DFT results

When the (100) surface of BaPtIn3 (space group I4mm) (7.1 Å film) is calculated with r2SCAN meta-GGA, the surface energy is 0.75 J/m2.